Calculated properties

the reaction HCOOH* → COOH* + H* on Ir(111) precovered with 2.9 PF3 per nm², 1.03 nm² cell
functional: optB88-vdW//rev-vdW-DF2
remark: the same calculation in rev-vdW-DF2 missed its lab check on clean surfaces' barriers
activation barrier from the adsorbed reactant: 0.66 eV
reverse activation barrier from the separately adsorbed products: 1.34 eV
energy of the transition state less that on the clean surface, both relative to the gas: -0.10 eV